Experimentally, unstrained Al2 Cu1 (θ, I4/mcm) has a density of 4.36 g/cm³.
Task: estimate the r²SCAN result for Al2 Cu1 in C2/m, #12 (+1% biaxial strain in the (001) plane).
Answer: lattice parameter along the a axis 13.95 Å, b-axis length 2.799 Å, c-axis length 4.601 Å, crystal density 4.558 g/cc, average nearest-neighbor distance 2.622 Å and shortest center-to-vertex distance in the Al coordination polyhedron 2.614 Å

Q: What does LAK give for La2In in P63/mmc?
A: The DOS within ~0.2 eV of E_F is 1.325 states/eV per atom.

Task: estimate the PBE result for Cs2 I6 Pb1 Sn1 in Pmc2_1, #26 (remark: doubtful: the k-points may have missed a band edge, or a crossing of bands).
Answer: orientationally averaged effective hole mass (harmonic average) 0.761 mₑ

Q: What does PBEsol give for Al2 Ga1 N4 Sc1 in Pm, #6 (+4.5% biaxial strain in the (010) plane)?
A: The lattice parameter along the a axis is 5.370 Å, the b-axis length is 3.136 Å, the c-axis length is 5.851 Å, the crystal density is 3.787 g/cc, the average nearest-neighbor distance is 1.960 Å and the shortest center-to-vertex distance in the Al coordination polyhedron is 1.931 Å.

Task: estimate the GFN1-xTB (tight binding) result for Co1 Ni1 Si4 in P4/mmm, #123 (-2.4% biaxial strain in the (001) plane).
Answer: E_strain 3.965 meV per atom and mean in-plane stress σ_∥ (positive = tensile) -2.025 GPa

Q: What does HSE06 give for As1 In2 P1 in P-4m2, #115?
A: The theoretical E_gap is 0.63 eV.

Task: estimate the PBEsol result for Cd2 S3 Se1 Zn2 in P3m1, #156 (+3% biaxial strain in the (0001) plane).
Answer: ε_⊥ (normal to the (0001) plane) -2.193 %

Task: estimate the r²SCAN result for C5 Ta3 W2 in R-3m, #166 (+1.5% biaxial strain in the (0001) plane).
Answer: ε_⊥ (normal to the (0001) plane) -1.116 %